Simulation summary

| formula | symmetry | theory | bulk modulus [GPa] |
|---|---|---|---|
| orthorhombic BaZn2Sb2 | Pnma, No. 62 | PBEsol | 44 |